orthorhombic ScHfPt₄Si₂ (space group Amm2), neutral V(Hf), supercell size: 32 atoms by r2SCAN meta-GGA → DOS within ~0.4 eV of EF 0.314 states/eV per atom
CoCuIn2 (space group P6/mmm), neutral In-on-Co antisite, 36-atom cell, from the pure elements by DFT-LDA (remark: doubtful: it includes the strain energy of another functional's geometry) → defect formation enthalpy ΔHf -0.09 eV
Mg4Pt2PdAu (space group R-3m) by BEEF-vdW → calculated E_gap 0.00 eV
tetragonal YNi₄Sn₆ (space group I4̄2m) by PBEsol+DMFT → maximum dynamically screened moment of a d shell in the paramagnetic state 0.048 μB, largest instantaneous d-shell magnetic moment 0.940 μB, quasiparticle mass enhancement 1.125
tetragonal Ta₄Mo(100) surface (space group I4/m), t_film = 10.9 Å by r2SCAN meta-GGA → E_vac − EF 4.01 eV
monoclinic K₂HgSeTe (space group P2₁/m) by HSE06 hybrid DFT → a 8.516 Å, unit cell dimension b 4.566 Å, c 10.42 Å
orthorhombic KZrF₅(100) surface (space group Immm), t_film = 10.4 Å by r2SCAN meta-GGA → electron affinity 1.95 eV
tetragonal TaPd₆Bi (space group P4/mmm), Pt(Pd) (next to 8 Pd and 4 Ta), 1 in every 24 substituted by r²SCAN+SOC → DOS within ~0.4 eV of EF 0.493 states/eV per atom
monoclinic K₂Ir₂TeSe₃ (space group Cm) by HSE06 hybrid DFT (remark: doubtful: it includes the strain energy of another functional's geometry) → energy relative to the composition-weighted average of KIrTe₂ and KIrSe₂ in their R3̄m forms 17.55 meV atom⁻¹
CsCeS2 (space group R-3m), (11-20) surface, 4.2 Å film by HSE06 hybrid DFT → electron affinity 1.51 eV
rhombohedral MgSc₂MnO₆(112̄0) surface (space group R3̄), t_film = 5.3 Å by HSEsol → magnetization M 0.30 μ_B/atom
rhombohedral Ca₄Zr₃TaN₈ (space group R3̄m), As(N) (next to 3 Ca and 3 Zr), 1 in every 16 substituted by OFR2 → DOS within ~0.4 eV of EF 0.147 states/eV per atom
X1-Lu₂SiO₅, Ge(Si), 1 in every 4 substituted by optB86b-vdW (remark: doubtful: it includes the strain energy of another functional's geometry) → substitution energy E_sub 3.88 eV
monoclinic MgGe₂I₆ (space group C2/m), ultrathin sheet, 1-layer slab by r²SCAN+rVV10 → formation energy per atom -0.82 eV/atom
RhPtNiAl3 (space group P4mm), (110) surface, 4.1 Å film by SevenNet-0 (machine-learned potential) → surface formation energy 1.39 J m-2
triclinic LuMoO₄Cl(001) surface (space group P1̄), t_film = 13.0 Å by HISS+SOC → calculated E_gap 4.28 eV